First-principles data

PBEsol on HSE06 geometries predicts that the N-O pair (N_i–O_i) in c-silicon (charge 0, spin 1/2, about Cs symmetry, nucleus: Si with 1 N at 1.72 Å and 2 Si at 2.29 Å, with the most spin) (remark: this charge is never the stable one; the isotropic part lacks core polarization) has an isotropic part of the ²⁹Si hyperfine tensor of -130 MHz and a ²⁹Si anisotropic hyperfine parameter b (with A∥ = a + 2b) of -36.7 MHz. DD-PBE0 on HSE06 geometries gives Si on C's site next to a vacancy of C in 4H-SiC [P63mc] (4H polytype, charge +1, spin 1/2, on the quasi-cubic site of C and the quasi-cubic site of C, about C1 symmetry, nucleus: Si with 3 C at 1.87 to 1.92 Å and 1 Si at 2.56 Å, 3.3 Å from the atom with the most spin) (remark: the isotropic part lacks core polarization) an isotropic part of the ²⁹Si hyperfine tensor of -37.0 MHz and a ²⁹Si anisotropic hyperfine parameter b (with A∥ = a + 2b) of -6.77 MHz.